{"formula": "Cu3In", "sg": "P6_3/mmc, #194", "case": "(0001) surface, 4.3 Å film", "xc": "GGA-PBEsol", "E_vac − EF [eV]": 4.54}
{"formula": "Pt5Ni7", "sg": "C2/m, #12", "case": "(001) surface, 11.0 Å film", "xc": "GGA-PBEsol", "E_vac − EF [eV]": 5.27}
{"formula": "ScZrZn2", "case": "(010)-oriented film, about 14 Å thick ({110} on the underlying cubic axes)", "xc": "SOGGA", "E_vac − EF [eV]": 3.97}
{"formula": "LaRuNiAs2", "sg": "P4/nmm, #129", "case": "(100) surface, 4.2 Å film", "xc": "GGA-PBEsol", "E_vac − EF [eV]": 4.12}
{"formula": "Ag2CrO2", "sg": "P-3m1, #164", "case": "(10-10) surface, 10.1 Å film", "xc": "HSE12s", "remark": "doubtful: this k-mesh is coarse for a metal", "E_vac − EF [eV]": 5.10}
{"formula": "Ag3Zn3Al2", "sg": "C2/m, #12", "case": "(010) surface, 6.9 Å film", "xc": "r²SCAN", "E_vac − EF [eV]": 4.55}
{"formula": "CoAgCu2", "sg": "R3m, #160", "case": "(11-20) surface, 6.5 Å film", "xc": "HSE", "E_vac − EF [eV]": 4.09}
{"formula": "SrPdP", "sg": "I4_1md, #109", "case": "(100) surface, 10.5 Å film", "xc": "BLYP", "E_vac − EF [eV]": 3.04}